Computed values

PBE+D3 predicts that ordered Al$_{1.5}$In$_{0.5}$SbBi [Fmm2] (remark: doubtful: it includes the strain energy of another functional's geometry) has an energy of mixing from In2SbBi and Al2SbBi in the P4mm structure of 22.09 meV/atom.